DFT results

According to r²SCAN+SOC, Zn10S2TeSe7 (space group P1) (close pair) (remark: doubtful: it includes the strain energy of another functional's geometry) has a pair interaction energy E_int (negative values indicate attraction) of -0.006 eV.
At the HSE06 level, PdZn₅ (space group No. 38) shows an electronic DOS in a window of about ±0.2 eV centered on the Fermi energy of 0.242 states/eV per atom.
According to MS0, Li substituting for Ta in Ta2AlC MAX phase (space group P63/mmc) (1 in 16) (remark: doubtful: it includes the strain energy of another functional's geometry) has a substitutional energy of 1.28 eV.
At the HISS level, the (1 1 0) surface of Fe₄ZnGa (space group No. 12) (film thickness 14.0 Å) shows a theoretical E_gap of 0.00 eV.
According to r²SCAN+SOC, a neutral Pt-on-Cu antisite in Ca2Pt3Cu (space group R-3m) (24-atom cell) has an electronic DOS in a window of about ±0.4 eV centered on the Fermi energy of 0.515 states/eV per atom.
According to HSE06, BeNa₂SiSe₄ (space group No. 82) has a theoretical E_gap of 3.77 eV.
According to r²SCAN+SOC, the (101̄0) surface of Au₂AgZn (space group No. 166) (film thickness 8.4 Å) (remark: doubtful: the cells may differ in a second way, such as a distortion that only some of them made, so their differences needn't come from the stated change) has an electron work function of 4.60 eV.
According to r2SCAN, a Pt substitutional on Rh (next to 1 As, 2 Rh and 5 Sn) in Rh₄Sn₃As (space group No. 6) (1 of 16 replaced) has an electronic DOS in a window of about ±0.4 eV centered on the Fermi energy of 0.382 states/eV per atom.
At the HSE06 level, KIO₂F₂ (space group No. 29) shows a theoretical lowest direct band-gap energy E_dir of 5.999 eV.
According to vdW-DF-cx, a slab cut parallel to the (001) plane of VPd (ca. 12 Å thick) has an electronic DOS in a window of about ±0.2 eV centered on the Fermi energy of 1.265 states/eV per atom.
According to HSE06, BaPtGe3 (space group I4mm) has an electronic DOS in a window of about ±0.2 eV centered on the Fermi energy of 0.314 states/eV per atom.
According to LDA, Pt substituting for Ta in Ta2O5 (space group Pmmn) (12.5% Pt) (remark: doubtful) has a net spin magnetization integrated over the cell of 0.364 μB and a largest single-site spin moment (m_max) of 0.114 μB.